Calculated properties

compound, space group, theory, remark, E_f [eV atom⁻¹], lab value
CuAgLi, "Imm2, orthorhombic", HSE06 hybrid DFT, -, -0.06, -
Al4Ta2Ti, "I4/mmm, tetragonal", HSE06 hybrid DFT, -, -0.28, -
AlScBa, "P4/nmm, tetragonal", SevenNet-l3i5 (machine-learned potential), doubtful: it relaxed to a cell whose proportions differ from the given one's by over 8%, -0.19, -
chalcopyrite SnCdAs2, -, DFT (PBEsol), doubtful: two programs disagree under PBEsol, -0.09, formation enthalpy = -60.7 kJ/mol
ordered Mg0.75Zn0.25S0.25Te0.75, "R3m, rhombohedral", r2SCAN meta-GGA, -, -1.03, -
BiZnP, "I212121, orthorhombic", HSE06 hybrid DFT, -, 0.00, -
Ga3InBSb5, "R3m, rhombohedral", BLYP, -, 0.02, -
IrTi7, "Pm-3, cubic", DFT-LDA, -, -0.22, -
CdGe2Sn3Se6, C2/m, PET-OMAD-S (machine-learned potential), -, -0.36, -
HfPt2, Cmcm, SevenNet-0 (machine-learned potential), -, -1.12, -
SnPd2CuAu2, "R3m, rhombohedral", SOGGA, doubtful: it includes the strain energy of another functional's geometry, -0.11, -
Ta2VRh, P4/mmm, rSCAN, doubtful: it includes the strain energy of another functional's geometry, -0.32, -
GaAl2SrGe, "Imm2, orthorhombic", DFT (PBEsol), -, -0.32, -
CuMgTeF, "P4/nmm, tetragonal", DFT (PBEsol), -, -1.34, -
VTiTa2N4, "P4mm, tetragonal", vdW-DF3-opt2, doubtful: it includes the strain energy of another functional's geometry, -1.34, -
ScCdPt4, F-43m, r2SCAN meta-GGA, -, -0.74, -
HfK2H6, "P-62m, hexagonal", r2SCAN meta-GGA, -, -0.43, -
InAuI4, "I-4, tetragonal", r²SCAN+rVV10, doubtful: it includes the strain energy of another functional's geometry, -0.61, -
Mg2SrBa2P4, "C2/m, monoclinic", PET-OMAD-S (machine-learned potential), -, -0.98, -
Hf3N4, "R-3m, rhombohedral", AM05, -, -1.85, -
AlZnB4, "Immm, orthorhombic", r²SCAN+D3(BJ), doubtful: it includes the strain energy of another functional's geometry, 0.10, -
Ti4GePN2, P-6m2, r²SCAN-L, -, -1.37, -
ordered Na0.5Li1.5Te, "P-4m2, tetragonal", RPA@r²SCAN, doubtful: it includes the strain energy of another functional's geometry, -1.17, -
FeSi2, I4/mcm, PET-OMat-S (machine-learned potential), not the ground state, -0.25, "FeSi2 (β, Cmce): formation enthalpy = -81.2 kJ/mol, or -0.281 eV/atom"
AlNi2V, "Fm-3m, cubic", SevenNet-0 (machine-learned potential), -, -0.40, -
BAl3P2Sb2, Cm, PET-OMat-S (machine-learned potential), -, -0.08, -
YLiTe2, "P3m1, trigonal", RPA@r²SCAN, -, -1.51, -
Rb2TeBr3Cl3, "Cm, monoclinic", SevenNet-l3i5 (machine-learned potential), -, -1.24, -
ordered Sr0.5Ba0.5TiN2, "P4mm, tetragonal", DFT (PBEsol), -, -1.47, -
MgRbSbI6, "P312, trigonal", MACE-MPA-0 (machine-learned potential), -, -1.01, -
AgNa2K3Te3, "Amm2, orthorhombic", r2SCAN meta-GGA, -, -1.02, -
ordered Hf0.75Zr0.25, "P-6m2, hexagonal", r2SCAN meta-GGA, -, 0.00, -